{"formula": "Rb2Ga2SiGe", "sg": "P-6m2", "case": "+3% biaxial strain in the (0001) plane", "xc": "HSE06 hybrid DFT", "calculated direct gap E_g,dir [eV]": 0.413, "E_strain [meV/atom]": 19.51, "⟨σ_∥⟩ (tension positive) [GPa]": 3.230}
{"formula": "KNa2BiBr6", "sg": "R3", "xc": "HISS", "remark": "without LO-TO splitting", "maximum zone-center phonon frequency (no LO-TO splitting) [1/cm]": 168}
{"formula": "Cs2TeBr4I2", "sg": "C2/m", "xc": "DFT-LDA", "remark": "doubtful", "electron band mass [m_e]": 0.35}
{"formula": "KSr3Zn2", "sg": "P4mm", "xc": "WC", "calculated energy gap [eV]": 0.00}
{"formula": "Y3Lu3Al2O2", "sg": "Fmmm", "xc": "DFT (PBEsol)", "electronic density of states near the Fermi level (within about 0.4 eV) [states/eV per atom]": 0.562, "Hill shear modulus [GPa]": 56.77, "VRH Young's modulus [GPa]": 141.6, "maximum zone-centre vibrational frequency of the computational cell [1/cm]": 442.3, "Poisson's ratio (Hill)": 0.247, "polycrystalline P-wave velocity [km/s]": 4.771}
{"formula": "BaMgTe2", "sg": "Cmcm", "xc": "SOGGA", "cell volume per atom [Å³/atom]": 35.1}
{"formula": "WRu2Ir", "sg": "Ama2", "xc": "DFT (PBEsol)", "ρ(300 K) [μΩ cm]": 17.1}
{"formula": "MgY2Al", "sg": "Fm-3m", "xc": "r2SCAN meta-GGA", "compression modulus [GPa]": 57}